## ruthenium substituting for Sc at the Σ11 (113)[1-10] symmetric tilt grain boundary in L1₂ Al3Sc, 0.9 solute atoms per nm²
RPBE results
remark: not checked against measurements
segregation energy at the most favorable site relative to the corresponding bulk Al3Sc site, negative if segregating: -1.00 eV